First-principles data

formula; system; functional; remark; dopant solution energy per Al atom, referenced to α-Al2O3 and HF consumed and monoclinic ZrO2 and H2O released [eV per Al]
freestanding (001)-oriented ZrO2 thin film 6 cation layers thick, cut from the ferroelectric orthorhombic Pca2_1 phase; P along c, 1×2 supercell, 2 × (OH⁻ on the P+ face, H⁺ on the P− face), 1 Al_Zr and 1 F_O per 53 Å² cell, dopants in the central layers; r²SCAN on r²SCAN+rVV10 geometries; "not checked against measurements; includes a rearrangement of a face"; -0.315